Calculated properties

Calculations on Sc2In3AlN6 [P31m] with MN15-L yield a strong-absorption onset (α = 10 μm⁻¹) of 3.322 eV, a reflectance R at λ = 589 nm of 19.38 %, a refractive index at a wavelength of 589 nm of 2.555, a refractive index at a wavelength of 193 nm of 2.304 and an absorption index k at 193 nm of 1.816.

Calculations on Ag2GeS3 [Cmc21] with HSE yield a strong-absorption onset (α = 10 μm⁻¹) of 2.791 eV, a reflectance R at λ = 589 nm of 21.73 %, a refractive index at a wavelength of 589 nm of 2.742, an absorption index k at 589 nm of 0.103, a refractive index at a wavelength of 193 nm of 2.418 and an absorption index k at 193 nm of 1.417.

With rev-vdW-DF2, we obtain for As2SSe2 [C2/m] a strong-absorption onset (α = 10 μm⁻¹) of 1.080 eV, a reflectance R at λ = 589 nm of 62.19 %, a refractive index at a wavelength of 589 nm of 6.129, an absorption index k at 589 nm of 3.745, a refractive index at a wavelength of 193 nm of 0.828 and an absorption index k at 193 nm of 1.427. Experimentally, As2SSe2 (amorphous) has a refractive index of 2.7 (at 1550 nm).

Calculations on ZrTiSi2O8 [I-4m2] with HSEsol yield a strong-absorption onset (α = 10 μm⁻¹) of 4.648 eV, a reflectance R at λ = 589 nm of 11.89 %, a refractive index at a wavelength of 589 nm of 2.053, an absorption index k at 589 nm of 0.000, a refractive index at a wavelength of 193 nm of 2.064 and an absorption index k at 193 nm of 0.740.

With LC-ωPBE, we obtain for AgAuS4 [No. 13] a strong-absorption onset (α = 10 μm⁻¹) of 6.177 eV, a reflectance R at λ = 589 nm of 17.20 %, a refractive index at a wavelength of 589 nm of 2.418, an absorption index k at 589 nm of 0.000, a refractive index at a wavelength of 193 nm of 4.492 and an absorption index k at 193 nm of 1.141.

Calculations on Mg3Zn3B2N6 [I4mm] with r²SCAN+rVV10 yield a strong-absorption onset (α = 10 μm⁻¹) of 3.881 eV, a reflectance R at λ = 589 nm of 17.46 %, a refractive index at a wavelength of 589 nm of 2.433, an absorption index k at 589 nm of 0.069, a refractive index at a wavelength of 193 nm of 2.099 and an absorption index k at 193 nm of 0.973.

Calculations on Cr2InO8Sc [No. 164] with GGA-PBEsol yield a strong-absorption onset (α = 10 μm⁻¹) of 1.867 eV, a reflectance R at λ = 589 nm of 29.33 %, a refractive index at a wavelength of 589 nm of 2.927, an absorption index k at 589 nm of 1.071, a refractive index at a wavelength of 193 nm of 1.953 and an absorption index k at 193 nm of 1.828.

With GW (G0W0 from r²SCAN), we obtain for As5P3Zn4 [No. 1] a strong-absorption onset (α = 10 μm⁻¹) of 2.714 eV, a reflectance R at λ = 589 nm of 29.53 %, a refractive index at a wavelength of 589 nm of 3.380, an absorption index k at 589 nm of 0.000, a refractive index at a wavelength of 193 nm of 2.307 and an absorption index k at 193 nm of 2.631.

Calculations on Au2BaGeS2Se2 [No. 18] with HSE yield a strong-absorption onset (α = 10 μm⁻¹) of 3.257 eV, a reflectance R at λ = 589 nm of 19.65 %, a refractive index at a wavelength of 589 nm of 2.592, an absorption index k at 589 nm of 0.014, a refractive index at a wavelength of 193 nm of 2.354 and an absorption index k at 193 nm of 1.702.

With r²SCAN, we obtain for MgP4 [No. 14] a strong-absorption onset (α = 10 μm⁻¹) of 2.505 eV, a reflectance R at λ = 589 nm of 31.68 %, a refractive index at a wavelength of 589 nm of 3.553, an absorption index k at 589 nm of 0.275, a refractive index at a wavelength of 193 nm of 2.225 and an absorption index k at 193 nm of 2.700.

With r²SCAN, we obtain for Cu2GeHgS3Te [No. 8] a strong-absorption onset (α = 10 μm⁻¹) of 1.520 eV, a reflectance R at λ = 589 nm of 32.39 %, a refractive index at a wavelength of 589 nm of 3.212, an absorption index k at 589 nm of 1.123, a refractive index at a wavelength of 193 nm of 2.080 and an absorption index k at 193 nm of 1.632.

Calculations on GaN4Sc3 [No. 215] with GGA-PBEsol yield a strong-absorption onset (α = 10 μm⁻¹) of 3.221 eV, a reflectance R at λ = 589 nm of 23.68 %, a refractive index at a wavelength of 589 nm of 2.895, an absorption index k at 589 nm of 0.001, a refractive index at a wavelength of 193 nm of 2.062 and an absorption index k at 193 nm of 1.980.